r2SCAN+rVV10 with HSE06 band edges run on orthorhombic Te2SO7 (010)/hexagonal BaAgP (10-10) interface finished: Ev(Te2SO7) - Ev(BaAgP) = -4.56 eV, Ec(Te2SO7) - Ec(BaAgP) = -0.474 eV
r2SCAN+rVV10 with HSE06 band edges run on I41/amd HfSiO4(110) on Fm-3m MgO(100) finished: Ev(HfSiO4) - Ev(MgO) = -1.86 eV, Ec(HfSiO4) - Ec(MgO) = -1.26 eV